Simulation summary

- Cu3S4 (P-4): PBE V/N 18.8 Å³/atom
- LuNi$_2$Pb (Fm$\bar{3}$m): r²SCAN V/N 16.7 Å³/atom
- Si$_2$Te$_3$I$_2$ (P$\bar{1}$): r²SCAN+D4 V/N 38.2 Å³/atom
- NaBiCu2F8 (I422): r²SCAN calculated E$_g$^dir 2.29 eV
- KFeOF$_2$ (Imma): r²SCAN+U V/N 12.8 Å³/atom
- NiFeOF$_3$ (Amm2): PBE V/N 11.4 Å³/atom
- AgCrP$_2$Se$_6$ (C2): PBE net spin moment 0.30 μB/atom
- Li$_{12}$C$_2$O$_5$ (Pmmm): HSE06 calculated E$_g$^dir 4.53 eV